3C-carborundum in F4̄3m, hydrogen interstitial, 3C polytype, charge 0, spin 1/2, about Cs symmetry, nucleus: C with 4 Si at 1.87 to 1.89 Å, 4.42 Å from the atom with the most spin, mean of 3 alike | DFT-HSE06 (remark: this charge is never the stable one; the cell is far too small for this state) | ¹³C hyperfine tensor eigenvalue with the smallest absolute value 30.8 MHz | ¹³C hyperfine principal value A_2 (intermediate in magnitude) 30.9 MHz | largest-magnitude principal component of the carbon-13 HFC tensor 31.7 MHz | core-polarization correction to the ¹³C Fermi-contact hyperfine coupling 0.60 MHz